## GeYSbTe₄, two-dimensional crystal
HSE03 results
remark: doubtful: the step to a band edge, which was taken from another method's bands, may not hold here
calculated energy of the lowest unoccupied state relative to the highest occupied state: 0.000 eV

## bromellite (beryllia), neutral Be-site vacancy, +2.4% biaxial (0001) strain, 36-atom supercell, Be-rich conditions
PW91 results
remark: doubtful: it includes the strain energy of another functional's geometry
E_form: 8.48 eV